PBEsol run on super-Cmcm indium monoantimonide, calcium replacing indium (site 2 of 2), 16.7% Ca doping finished: unit-cell parameter a = 6.040 Å, cell parameter along the b axis = 6.132 Å, c lattice constant = 18.18 Å, mean distance between the dopant and its 8 nearest neighbours = 3.212 Å, volumetric strain based on volume per atom = 3.962 %